Simulation summary

Calculations on a Zn atom (bonded to 4 O; 3.93 Å from the defect) at interstitial H (charge -1; as H on metal; nearest metals Zn at 1.8 Å, In at 1.8 Å, In at 2.6 Å, In at 3.2 Å and Ga at 3.3 Å) in amorphous InGaZnO4 with r2SCAN meta-GGA (remark: not checked against measurements; a learned potential made the glass; usually not the lowest form at this charge; includes a lasting rearrangement of the glass; without the cell's charged background, about 0.2 eV higher per unit of positive charge; with the core hole its sign may differ) yield an initial-state Zn 1s binding-energy shift (relative to its element's mean in the defect-free film) of 0.18 eV and an initial-state Zn 1s binding-energy shift (relative to the same atom without the defect) of 0.03 eV.